According to HSE06, InAsO3 (R3m) has a least vertical distance from the electrons' band to the next, near its edge, in HSE06, up to 5 eV of 2.34 eV.

According to HSE06, pyrochlore Hg2Nb2O7 has a least vertical distance from the electrons' band to the next, near its edge, in HSE06, up to 5 eV of 2.43 eV.

At the HSE06 level, A-type praseodymium(III) oxide (remark: without spin-orbit coupling) shows a least vertical distance from the electrons' band to the next, near its edge, in HSE06, up to 5 eV of 1.42 eV.

At the HSE06 level, HfSnO4 (P2/c) (carriers: electrons) shows a least vertical distance from the electrons' band to the next, near its edge, in HSE06, up to 5 eV of 1.23 eV.

At the HSE06 level, normal spinel Mg2SnO4 (Fd-3m) shows a least vertical distance from the electrons' band to the next, near its edge, in HSE06, up to 5 eV of 2.22 eV.

At the HSE06 level, Ba6Ga2O10 (I4/m) (carriers: electrons) shows a least vertical distance from the electrons' band to the next, near its edge, in HSE06, up to 5 eV of 1.69 eV.

At the HSE06 level, Ca2YW2O8(AsO4) (I41/a) shows a least vertical distance from the electrons' band to the next, near its edge, in HSE06, up to 5 eV of 0.00 eV.

At the HSE06 level, Ga2O6Sr3 (I4/mmm) shows a least vertical distance from the electrons' band to the next, near its edge, in HSE06, up to 5 eV of 1.54 eV.

According to HSE06, N8Si5Sr2 (Pmn21) has a least vertical distance from the electrons' band to the next, near its edge, in HSE06, up to 5 eV of 0.03 eV.

At the HSE06 level, AlO6PrTe (P-31c) (remark: without spin-orbit coupling) shows a least vertical distance from the electrons' band to the next, near its edge, in HSE06, up to 5 eV of 0.56 eV.

According to HSE06, La2GaN3 (C2/c) has a least vertical distance from the electrons' band to the next, near its edge, in HSE06, up to 5 eV of 0.01 eV.

According to HSE06, Ge2HfO6 (C2/c) has a least vertical distance from the electrons' band to the next, near its edge, in HSE06, up to 5 eV of 1.59 eV.

According to HSE06, aluminum arsenite (R-3) has a least vertical distance from the electrons' band to the next, near its edge, in HSE06, up to 5 eV of 0.39 eV.

According to HSE06, strontium tellurite (P21/m) has a least vertical distance from the electrons' band to the next, near its edge, in HSE06, up to 5 eV of 1.56 eV.

According to HSE06, perovskite GaO3Y (Pnma) has a least vertical distance from the electrons' band to the next, near its edge, in HSE06, up to 5 eV of 1.85 eV.

At the HSE06 level, HZO (P-4m2) (carriers: electrons) shows a least vertical distance from the electrons' band to the next, near its edge, in HSE06, up to 5 eV of 0.22 eV.

At the HSE06 level, Ba3La4O9 (R3) shows a least vertical distance from the electrons' band to the next, near its edge, in HSE06, up to 5 eV of 1.06 eV.

At the HSE06 level, huntite-type terbium gallium borate (remark: without spin-orbit coupling) shows a least vertical distance from the electrons' band to the next, near its edge, in HSE06, up to 5 eV of 0.78 eV.

According to HSE06, magnesium aluminate spinel (Fd-3m) has a least vertical distance from the electrons' band to the next, near its edge, in HSE06, up to 5 eV of 2.82 eV.

According to HSE06, CaO4Rh2 (Pnma) has a least vertical distance from the electrons' band to the next, near its edge, in HSE06, up to 5 eV of 0.37 eV.

According to HSE06, Bi2O11Zr4 (C2/c) has a least vertical distance from the electrons' band to the next, near its edge, in HSE06, up to 5 eV of 0.06 eV.

According to HSE06, pyrochlore dysprosium stannate (remark: without spin-orbit coupling) has a least vertical distance from the electrons' band to the next, near its edge, in HSE06, up to 5 eV of 1.82 eV.

At the HSE06 level, calcite-type gallium borate shows a least vertical distance from the electrons' band to the next, near its edge, in HSE06, up to 5 eV of 2.14 eV.

According to HSE06, K2NiF4-type barium orthostannate has a least vertical distance from the electrons' band to the next, near its edge, in HSE06, up to 5 eV of 1.28 eV.

At the HSE06 level, calcio-olivine (dicalcium silicate) shows a least vertical distance from the electrons' band to the next, near its edge, in HSE06, up to 5 eV of 0.94 eV.

According to HSE06, O3PaTl (Pm-3m) has a least vertical distance from the electrons' band to the next, near its edge, in HSE06, up to 5 eV of 0.32 eV.

At the HSE06 level, Ga2O5Zn2 (R3m) shows a least vertical distance from the electrons' band to the next, near its edge, in HSE06, up to 5 eV of 1.96 eV.

At the HSE06 level, BaZn2O3 (Cmc21) shows a least vertical distance from the electrons' band to the next, near its edge, in HSE06, up to 5 eV of 1.54 eV.

According to HSE06, Sn6GeO8 (F-43m) has a least vertical distance from the electrons' band to the next, near its edge, in HSE06, up to 5 eV of 1.17 eV.

At the HSE06 level, B2C6Ca (Fmm2) shows a least vertical distance from the electrons' band to the next, near its edge, in HSE06, up to 5 eV of 0.33 eV.

According to HSE06, LaNb3O9 (C2/m) (carriers: electrons) has a least vertical distance from the electrons' band to the next, near its edge, in HSE06, up to 5 eV of 0.04 eV.

According to HSE06, anglesite (PbSO4) (Pnma) has a least vertical distance from the electrons' band to the next, near its edge, in HSE06, up to 5 eV of 0.00 eV.